DFT results

1. orthorhombic Ta3MoWC5 in Imm2: DFT (PBE) density of electronic states g(E) within roughly 0.4 eV on either side of the Fermi level 0.428 states/eV per atom, modulus of rigidity (Hill average) 196.5 GPa, aggregate Young's modulus Y (VRH) 492.5 GPa, ω_max(Γ) of the simulation cell 672.1 cm^-1
2. TiMoS2Se2 in P-6m2, neutral Se-on-S antisite, 24-atom cell: GFN1-xTB (tight binding) density of electronic states g(E) within roughly 0.4 eV on either side of the Fermi level 0.670 states/eV per atom
3. tetragonal RbAu4In2 in I4/mcm: DFT (PBE) (remark: doubtful) density of electronic states g(E) within roughly 0.4 eV on either side of the Fermi level 0.326 states/eV per atom
4. orthorhombic RbCeOSe in Pmm2, at a (001) biaxial strain of +1.2%, indices referred to the ordered structure's axes: DFT (PBEsol) (remark: doubtful) density of electronic states g(E) within roughly 0.4 eV on either side of the Fermi level 1.150 states/eV per atom, spin polarization around the Fermi energy 90.53 %
5. orthorhombic ZrTiSi4 in F222, neutral zirconium vacancy defect, 36-atom host supercell: optB88-vdW density of electronic states g(E) within roughly 0.4 eV on either side of the Fermi level 0.429 states/eV per atom
6. Sn2S2SeTe in P3m1, Bi substituting for Te, under +1% of biaxial strain in the (0001) plane (on the ordered crystal's own axes), 1 in 4: PBE+D3(BJ) density of electronic states g(E) within roughly 0.4 eV on either side of the Fermi level 0.390 states/eV per atom
7. orthorhombic Si4C3Ge in Pmm2, neutral germanium vacancy defect, 32-atom host supercell: DFT (PBEsol) density of electronic states g(E) within roughly 0.4 eV on either side of the Fermi level 0.091 states/eV per atom
8. In in I4/mmm, Cd substituting for In, 1 in 27: DFT-LDA density of electronic states g(E) within roughly 0.4 eV on either side of the Fermi level 0.443 states/eV per atom
9. TaSiC2 in P3m1, Ga substituting for Si (site 1 of 2), 1 in 8: DFT (PBE) density of electronic states g(E) within roughly 0.4 eV on either side of the Fermi level 0.215 states/eV per atom
10. orthorhombic platinum silicide, silver replacing platinum, 25% Ag-doped: DFT (PBE) density of electronic states g(E) within roughly 0.4 eV on either side of the Fermi level 0.320 states/eV per atom
11. orthorhombic Pt4Ag4MgPb3 in Pmm2: DFT-LDA density of electronic states g(E) within roughly 0.4 eV on either side of the Fermi level 0.492 states/eV per atom
12. cubic ScHfFe4 in F-43m, neutral iron vacancy defect, 24-atom host supercell: DFT (PBEsol) density of electronic states g(E) within roughly 0.4 eV on either side of the Fermi level 0.983 states/eV per atom, spin polarization around the Fermi energy -5.82 %, net spin magnetization integrated over the cell 18.5 μ_B, maximum site-projected spin moment 1.607 μ_B
13. orthorhombic Ni3AgCu2Sn2 in Cmmm: DFT (r2SCAN) density of electronic states g(E) within roughly 0.4 eV on either side of the Fermi level 0.469 states/eV per atom
14. monoclinic Pt3Zn3Ge2 in Pm, aluminum replacing zinc (next to 5 Pt and 1 Zn), substituted fraction x = 1/12: DFT (PBEsol) density of electronic states g(E) within roughly 0.4 eV on either side of the Fermi level 0.326 states/eV per atom
15. Ta2Si in I4/mcm: LAK density of electronic states g(E) within roughly 0.4 eV on either side of the Fermi level 0.516 states/eV per atom
16. LaRh2B2C in I4/mmm, Lu substituting for La, 1 in 5: DFT (PBE) density of electronic states g(E) within roughly 0.4 eV on either side of the Fermi level 0.360 states/eV per atom